1. Ca2Pt3Al (R-3m, #166): r²SCAN C11 229 GPa, C12 73.4 GPa, C13 73.6 GPa, C33 224 GPa, C44 36.2 GPa, C14 5.9 GPa